Computed values

Q: What does r²SCAN+rVV10//rev-vdW-DF2 give for CH3C(C)C(CH2)CH3(a) → CH3C(C)C(CH)CH3(a) + H(a) on the Ru(0001) facet (remark: the same calculation in rev-vdW-DF2 missed its lab check)?
A: The activation barrier from the adsorbed reactant is 0.16 eV.

Task: estimate the RPBE//rev-vdW-DF2 result for SiH2OC(CH3)(CHC(CH3)(O))* → SiHOC(CH3)(CHC(CH3)(O))* + H* on Mo(321).
Answer: activation barrier from the adsorbed reactant 0.14 eV